First-principles data

According to DFT-LDA, Mn2Cu2N in P4/mmm has a ΔH_f of 0.19 eV atom⁻¹.
At the HSE06+D3 level, TlGaSSe in P3m1 (+1.5% uniaxial strain along [1-100]) shows an average lateral strain of -0.427 %.
According to N12, GaRhLi₂ in F4̄3m (-2.4% biaxial strain in the (001) plane) has a lowest optical phonon frequency at Γ (imaginary shown as negative) of 200.1 1/cm.
According to PET-OMat-S+D3(BJ) (machine-learned potential), AlGaInSe₃ in Cm has a ΔH_f of -0.55 eV atom⁻¹.